{"formula": "monoclinic (P21/c) Hf0.5Zr0.5O2 with Mn on 3.12% of the cation sites and compensating vacancies on 1.56% of the O sites", "case": "stress-free, one quasi-random Zr16Hf15MnO63 cell", "xc": "DFT (LDA)", "remark": "not checked against measurements", "ΔE relative to the polar Pca2_1 phase [meV per formula unit]": -41.6}
{"formula": "non-polar orthorhombic (Pbcn) HfO2 with Al on 3.12% of the cation sites and F on 1.56% of the anion sites", "case": "stress-free, one quasi-random Hf31AlO63F cell", "xc": "DFT (LDA)", "remark": "not checked against measurements", "ΔE relative to the polar Pca2_1 phase [meV per formula unit]": 106.8}
{"formula": "monoclinic (P21/c) HfO2 with Lu on 6.25% of the cation sites and Ta on 6.25% of the cation sites", "case": "stress-free, one quasi-random Hf28Lu2Ta2O64 cell", "xc": "DFT-PBEsol", "remark": "not checked against measurements", "ΔE relative to the polar Pca2_1 phase [meV per formula unit]": -56.8}
{"formula": "scandium-doped ZrO₂, antipolar orthorhombic phase (Pbca), 6.25% of cation sites doped, 1.56% of oxygen sites vacant as compensation", "case": "zero pressure, one Zr₃₀Sc₂O₆₃ SQS", "xc": "HSE06 on r2SCAN+rVV10 geometries", "remark": "not checked against measurements", "ΔE relative to the polar Pca2_1 phase [meV per formula unit]": -4.1}
{"formula": "antipolar Pbca phase of Hf₀.₅Zr₀.₅O₂ with uncompensated oxygen vacancies at 3.12% of the oxygen sites", "case": "zero pressure, one Hf₁₆Zr₁₆O₆₂ SQS", "xc": "DFT-r2SCAN", "remark": "not checked against measurements", "ΔE relative to the polar Pca2_1 phase [meV per formula unit]": -15.4}
{"formula": "monoclinic HfO₂ (P21/c) alloyed with In and Ta at 3.12% and 3.12% of the metal sites, respectively", "case": "zero pressure, one Hf₃₀InTaO₆₄ SQS", "xc": "DFT-r2SCAN", "remark": "not checked against measurements", "ΔE relative to the polar Pca2_1 phase [meV per formula unit]": -58.6}
{"formula": "monoclinic (P21/c) HfO2 with Te on 3.12% of the cation sites", "case": "stress-free, one quasi-random Hf31TeO64 cell", "xc": "DFT-r2SCAN", "remark": "not checked against measurements", "ΔE relative to the polar Pca2_1 phase [meV per formula unit]": -63.1}
{"formula": "tetragonal (P42/nmc) ZrO2 with Y on 12.5% of the cation sites and Nb on 12.5% of the cation sites", "case": "stress-free, one quasi-random Zr24Y4Nb4O64 cell", "xc": "HSE06 on r2SCAN+rVV10 geometries", "remark": "the same calculation in r2SCAN+rVV10 missed its lab check", "ΔE relative to the polar Pca2_1 phase [meV per formula unit]": -21.0}
{"formula": "monoclinic (P21/c) HfO2 with Sn on 3.12% of the cation sites", "case": "stress-free, one quasi-random Hf31SnO64 cell", "xc": "DFT-r2SCAN", "remark": "not checked against measurements", "ΔE relative to the polar Pca2_1 phase [meV per formula unit]": -59.4}
{"formula": "tetragonal (P42/nmc) Hf₀.₅Zr₀.₅O₂ co-doped with Gd on 6.25% and Si on 3.12% of the cation sites, with compensating vacancies on 1.56% of the O sites", "case": "zero pressure, one Zr₁₅Hf₁₄Gd₂SiO₆₃ SQS", "xc": "DFT-r2SCAN", "remark": "the same calculation in r2SCAN+rVV10 missed its lab check; the tetragonal cell has distorted in this method", "ΔE relative to the polar Pca2_1 phase [meV per formula unit]": -14.3}
{"formula": "antipolar orthorhombic (Pbca) ZrO2 with Si on 12.5% of the cation sites, with the dopants filling adjacent cation planes in turn, normal to the polar phase's a axis", "case": "supercell of Zr₂₈Si₄O₆₄, σij = 0 for all components", "xc": "DFT-PBEsol", "remark": "not checked against measurements", "ΔE relative to the polar Pca2_1 phase [meV per formula unit]": 48.9}
{"formula": "tetragonal (P42/nmc) ZrO₂ co-doped with Gd on 3.12% and Sc on 3.12% of the cation sites, with compensating vacancies on 1.56% of the O sites", "case": "zero pressure, one Zr₃₀GdScO₆₃ SQS", "xc": "r2SCAN+rVV10", "remark": "this method missed its lab check", "ΔE relative to the polar Pca2_1 phase [meV per formula unit]": -1.1}
{"formula": "antipolar Pbca phase of ZrO₂ with uncompensated oxygen vacancies at 6.25% of the oxygen sites", "case": "supercell of Zr₃₂O₆₀, σij = 0 for all components", "xc": "r2SCAN+rVV10", "remark": "not checked against measurements", "ΔE relative to the polar Pca2_1 phase [meV per formula unit]": -18.5}
{"formula": "tetragonal P42/nmc Hf₀.₅Zr₀.₅O₂ with Ti substituting 9.38% of the cations", "case": "zero pressure, one Zr₁₅Hf₁₄Ti₃O₆₄ SQS", "xc": "DFT-PBEsol", "remark": "the same calculation in r2SCAN+rVV10 missed its lab check", "ΔE relative to the polar Pca2_1 phase [meV per formula unit]": 26.4}
{"formula": "monoclinic (P21/c) ZrO2 with Y on 3.12% of the cation sites and Nb on 3.12% of the cation sites", "case": "stress-free, one quasi-random Zr30YNbO64 cell", "xc": "r2SCAN+rVV10", "remark": "not checked against measurements", "ΔE relative to the polar Pca2_1 phase [meV per formula unit]": -31.3}
{"formula": "tetragonal (P42/nmc) ZrO2 with Sn on 6.25% of the cation sites", "case": "stress-free, one quasi-random Zr30Sn2O64 cell", "xc": "HSE06 on r2SCAN+rVV10 geometries", "remark": "the same calculation in r2SCAN+rVV10 missed its lab check", "ΔE relative to the polar Pca2_1 phase [meV per formula unit]": 28.1}